DFT results

| Compound | Symmetry | System | Method | Result | expt. |
|---|---|---|---|---|---|
| Cs3Ag3Bi2 | #166 | - | r2SCAN+rVV10 | ρ 6.34 g cm⁻³; formation energy with respect to competing phases 15 meV atom⁻¹; energy of cohesion 2.45 eV/atom | - |
| SmIO5 | #15 | - | DFT (r2SCAN) | ρ 5.92 g cm⁻³; formation energy with respect to competing phases 47 meV atom⁻¹ | - |
| CaMg7Cd24Te32 | Fmm2 | - | HSEsol | ρ 5.33 g cm⁻³; formation energy with respect to competing phases 15 meV atom⁻¹ | - |
| LiSbO2 | C2/c | - | r2SCAN+D4 | ρ 4.38 g cm⁻³; formation energy with respect to competing phases 51 meV atom⁻¹ | - |
| PbHfO3 | #87 | - | DFT (r2SCAN) | ρ 8.46 g cm⁻³; formation energy with respect to competing phases 89 meV atom⁻¹; energy of cohesion 6.23 eV/atom | - |
| Li2BaSiS4 | #121 | - | DFT (r2SCAN) | ρ 2.90 g cm⁻³; formation energy with respect to competing phases -9 meV atom⁻¹; energy of cohesion 4.31 eV/atom | - |
| Pt2Bi3As | #6 | no spin | DFT (r2SCAN) | ρ 12.20 g cm⁻³; energy of cohesion 3.80 eV/atom; total density of states (TDOS) at EF 0.378 per eV per atom | - |
| ErMn2O5 | Pbam | - | r2SCAN+U | ρ 6.90 g cm⁻³; formation energy with respect to competing phases -38 meV atom⁻¹ | density 6.81 g/cm³ (X-ray) |
| Al32O | #215 | no spin | DFT (r2SCAN) | ρ 2.83 g cm⁻³; energy of cohesion 3.69 eV/atom; total density of states (TDOS) at EF 0.35 per eV per atom | - |
| Zn8Ti7TaF48 | #148 | - | r2SCAN0 | ρ 3.86 g cm⁻³; formation energy with respect to competing phases 22 meV atom⁻¹ | - |
| Mg4Rh3Ag | #166 | - | r2SCAN+rVV10 | ρ 7.04 g cm⁻³; formation energy with respect to competing phases 3 meV atom⁻¹; energy of cohesion 3.91 eV/atom; total density of states (TDOS) at EF 0.36 per eV per atom | - |
| Tc3NiP4 | #6 | - | DFT (LDA) | ρ 7.75 g cm⁻³; formation energy with respect to competing phases -26 meV atom⁻¹; total density of states (TDOS) at EF 0.29 per eV per atom | - |
| Ti5Sb | #65 | - | DFT (r2SCAN) | ρ 5.61 g cm⁻³; formation energy with respect to competing phases 29 meV atom⁻¹; energy of cohesion 4.59 eV/atom; total density of states (TDOS) at EF 0.89 per eV per atom | - |
| Zr3SiO | #63 | - | r2SCAN+rVV10 | ρ 6.44 g cm⁻³; formation energy with respect to competing phases 16 meV atom⁻¹; energy of cohesion 6.80 eV/atom; total density of states (TDOS) at EF 0.33 per eV per atom | - |
| V6AuAl | Pm-3 | - | DFT (r2SCAN) | ρ 7.71 g cm⁻³; formation energy with respect to competing phases 39 meV atom⁻¹; energy of cohesion 4.54 eV/atom; total density of states (TDOS) at EF 1.20 per eV per atom | - |
| SrAu2In2 | #129 | - | DFT (r2SCAN) | ρ 9.44 g cm⁻³; formation energy with respect to competing phases 25 meV atom⁻¹; energy of cohesion 3.30 eV/atom; total density of states (TDOS) at EF 0.43 per eV per atom | - |